Simulation summary

Compound  Space group  System  Theory  Remark  Result
o-hafnium oxide  Pca2_1, orthorhombic  vacancy–yttrium complex (V_O–Y_Hf), lowest-energy configuration for each charge state  HSE06 hybrid DFT  its two charges lie on unlike sites or axes; not checked against measurements  acceptor ionization energy (-1/0) 4.43 eV; linear pressure coefficient of ε(0/-1) − E_VBM 4 meV/GPa; pressure coefficient of the depth of the (0/-1) charge transition level below the conduction band edge 5 meV/GPa
substitutional vanadium at the Mo site with an adjacent H adatom in free-standing monolayer 2H-MoS2  -  -  dielectric-dependent range-separated hybrid r2SCAN  a charge is only barely stable; such values missed their lab check  trap level Et − Ev (0/+1) 0.14 eV; donor ionization energy (0/+1) 2.61 eV; vacuum-referenced (+1/0) charge transition level -6.52 eV
silicon carbodiimide nitride (Si2CN4)  Aea2, orthorhombic  niobium incorporated on the carbon sublattice  G0W0@r2SCAN + r2SCAN relaxation energies  less sure for a partly filled d or f shell; a charge may not be stable; the host's gap may be too narrow; not converged with the cell's size; not checked against measurements  trap level Et − Ev (0/+1) 3.78 eV; acceptor ionization energy (-1/0) 3.97 eV
rhombohedral BaTiO3  R3m  interstitial Co  G0W0@r2SCAN + r2SCAN relaxation energies  a lower state may be missing; less sure for a partly filled d or f shell; the host's gap is unsure; not converged with the cell's size; not checked against measurements  trap level Et − Ev (+1/+2) 2.93 eV
rutile SnO2  P42/mnm  Ir on Sn's site, net spin 2 μB at charge +1 and 1 μB at charge 0  DD-r2SCAN  -  trap level Et − Ev (0/+1) 2.19 eV; donor ionization energy (0/+1) 1.80 eV
wurtzite ZnO  P63mc  Ag on Zn's site next to Ga on Zn's site, in its lowest form at each charge  DD-r2SCAN  not checked against measurements  trap level Et − Ev (0/+1) 1.16 eV; linear pressure coefficient of ε(+1/0) − E_VBM 0 meV/GPa; pressure coefficient of the depth of the (+1/0) charge transition level below the conduction band edge 15 meV/GPa
interstitial Ge in OH-containing a-SiO2 at one OH group per six Si  -  most stable site in each amorphous cell, cell-averaged  r2SCAN meta-GGA  not checked against measurements; the glass is a bond-switching model  trap level Et − Ev (0/+2) 2.17 eV
baddeleyite (zirconia)  -  carbon interstitial, spin magnetic moments of 1 and 0 μB in charge states +1 and 0, respectively  DD-r2SCAN  one charge is never the lowest (negative U)  trap level Et − Ev (0/+1) 4.07 eV; donor ionization energy (0/+1) 1.94 eV
interstitial Rh in amorphous LaAlO3  -  most stable site in each amorphous cell, cell-averaged  PBEsol on r2SCAN geometries  not checked against measurements; a learned potential made the glass  trap level Et − Ev (+2/+3) 1.02 eV; trap level Et − Ev (+1/+2) 1.14 eV; trap level Et − Ev (-1/+1) 2.26 eV
beta-silicon nitride  -  phosphorus–germanium complex (P_Si–Ge_Si), total spin moment of 0 μB in the -1 charge state and 1 μB in the -2 charge state, with a metastable structure in the -2 charge state  DD-r2SCAN  it has rearranged away from the named sites; one charge is never the lowest (negative U)  trap level Et − Ev (-2/-1) 6.05 eV; trap depth Ec − Et (-2/-1) 0.90 eV
cristobalite-like germanium diselenide  I-42d, tetragonal  iodine incorporated on the selenium sublattice  HSE06 hybrid DFT  the host's gap may be too narrow; this method missed its lab check  trap level Et − Ev (-1/+1) 1.47 eV; trap depth Ec − Et (-1/+1) 0.97 eV
zincblende gallium arsenide  F-43m, cubic  antisite gallium on the arsenic sublattice, spin magnetic moments of 3 and 2 μB in charge states +1 and 0, respectively  r2SCAN meta-GGA  the spin is unsure; one charge would lose its carrier to a band; this method missed its lab check  trap level Et − Ev (0/+1) -0.08 eV; donor ionization energy (0/+1) 1.03 eV
ordered InAs0.25P0.75  P-43m, cubic  gold interstitial, chemically ordered alloy  DD-RSH-CAM + a hydrogenic model with r2SCAN's band mass  a lower state may be missing; spin-orbit coupling matters here, and is left out; less sure for a partly filled d or f shell; this method missed its lab check  trap level Et − Ev (0/+1) 1.18 eV; donor ionization energy (0/+1) 0.00 eV
interstitial La in a-SiCN:H with 21 at.% H  -  most stable site in each amorphous cell, cell-averaged  HSE06 on r2SCAN geometries  not checked against measurements; the glass is a bond-switching model; the guest binds to a flaw of the glass in some cells  trap level Et − Ev (+1/+3) 0.46 eV; trap level Et − Ev (0/+1) 2.96 eV
YAl3N4  Cm  Cd on Y's site, an ordered alloy  DD-RSH-CAM  this method missed its lab check  acceptor ionization energy (-1/0) 1.43 eV; trap depth Ec − Et (-1/0) 2.83 eV
c-silicon  -  antimony–sulfur complex (Sb_Si–S_Si), spin magnetic moments of 0 and 1 μB in charge states +1 and 0, respectively  HSE06 hybrid DFT  it has rearranged away from the named sites; depends on the cell's size  trap level Et − Ev (0/+1) 1.07 eV; donor ionization energy (0/+1) 0.07 eV
zincblende Si0.5Ge0.5  F-43m, cubic  copper interstitial, alloy with ordered site occupancy, spin-only moment 0 μ_B at charge state +1, 1 μ_B at charge state 0  DD-r2SCAN  -  trap level Et − Ev (0/+1) 0.82 eV; donor ionization energy (0/+1) 0.28 eV
cubic Y2O3  Ia-3  Se on O's site  r2SCAN with HSE06 band edges  an unsure finite-size correction; the carriers may be the host's own; a charge may not be stable; the host's gap may be too narrow  trap level Et − Ev (+4/+6) 0.51 eV
Dy2O3  Ia-3  Se on O's site  DD-RSH-CAM  a charge may not be stable; the host's gap may be too wide; 4f levels left out  trap level Et − Ev (-2/-1) 6.66 eV; trap depth Ec − Et (-2/-1) 0.06 eV
Pd substitutional at the W site of freestanding single-layer 2H-WSe2  -  -  r2SCAN+rVV10  such values missed their lab check  trap level Et − Ev (0/+1) 0.17 eV
interstitial Co in amorphous Ta3N5  -  most stable site in each amorphous cell, cell-averaged  r2SCAN+rVV10 on r2SCAN geometries  not checked against measurements; a learned potential made the glass  trap level Et − Ev (+2/+3) 0.59 eV; trap level Et − Ev (+1/+2) 1.20 eV
α-quartz silica  P3_221, trigonal  vacancy–carbon complex (V_O–C_Si), total spin moment of 0 μB in the 0 charge state and 1 μB in the -1 charge state, with a metastable structure in the -1 charge state  DD-r2SCAN  -  acceptor ionization energy (-1/0) 9.04 eV; trap depth Ec − Et (-1/0) 1.54 eV
ordered Hf0.5Zr0.5O2  P2_1, monoclinic  gadolinium incorporated on the hafnium sublattice, chemically ordered alloy  DD-RSH-CAM  this method missed its lab check; 4f levels left out  trap level Et − Ev (-1/+1) 1.53 eV; trap depth Ec − Et (-1/+1) 5.19 eV
α-Al2O3  R-3c  C on O's site  r2SCAN with HSE06 band edges  an unsure finite-size correction; the carriers may be the host's own; a charge may not be stable; the host's gap may be too narrow  trap level Et − Ev (+4/+5) 0.72 eV; trap depth Ec − Et (+4/+5) 7.39 eV